According to PET-OMAD-S (machine-learned potential), SeTeW (No. 38) (remark: doubtful: it includes the strain energy of another functional's geometry) has an energy relative to the Pnnm ordering of 19.18 meV/atom.